Calculations on In interstitial in a-HfO$_2$ (charge +3, mean over cells) with DD-PBE0 on r2SCAN geometries (remark: not checked against measurements; a learned potential made the glass; a lower path may be missing) yield a barrier to migrate 10 Å from its lowest site of 3.76 eV.

Calculations on Ca interstitial in a-In$_2$O$_3$ (charge +2, mean over cells) with r2SCAN+rVV10 on r2SCAN geometries (remark: not checked against measurements; a learned potential made the glass) yield a barrier to migrate 10 Å from its lowest site of 2.75 eV.

With HSE06 on r2SCAN geometries, we obtain for Co_i in a-C:H with 36 at.% H (charge 0, mean over cells) (remark: not checked against measurements; the glass is a bond-switching model; charge or spin leaves the guest in some cells; the glass settles at the lowest site, which raises the barrier; a lower path may be missing) a barrier to migrate 10 Å from its lowest site of 2.57 eV.

With DD-PBE0 on r2SCAN geometries, we obtain for sp²-bonded a-BN with one extra Rh atom (charge 0, mean over cells) (remark: not checked against measurements; the glass is a bond-switching model; the guest binds to a flaw of the glass in some cells; may be too low, as a lower state was found) a barrier to migrate 10 Å from its lowest site of 1.83 eV.

With r2SCAN, we obtain for an extra Ag atom in amorphous Si4O5N2 (charge 0, mean over cells) (remark: not checked against measurements; a learned potential made the glass; charge or spin leaves the guest in some cells) a barrier to migrate 10 Å from its lowest site of 1.93 eV.

With HSE06 on r2SCAN geometries, we obtain for Ca interstitial in hydrogenated amorphous silicon carbonitride (a-SiCN:H, 21 at.% H) (charge 0, mean over cells) (remark: not checked against measurements; the glass is a bond-switching model; the guest binds to a flaw of the glass in some cells; may be too low, as a lower state was found) a barrier to migrate 10 Å from its lowest site of 3.21 eV.

With PBEsol on r2SCAN geometries, we obtain for Ti interstitial in a-Al$_2$O$_3$ (charge +3, mean over cells) (remark: not checked against measurements; a learned potential made the glass; a lower path may be missing) a barrier to migrate 10 Å from its lowest site of 3.98 eV.

With HSE06 on r2SCAN geometries, we obtain for an extra Ir atom in amorphous HfAl2O5 (charge +1, mean over cells) (remark: not checked against measurements; a learned potential made the glass; may be too low, as a lower state was found; a lower path may be missing; an electronic state is unsure) a barrier to migrate 10 Å from its lowest site of 4.19 eV.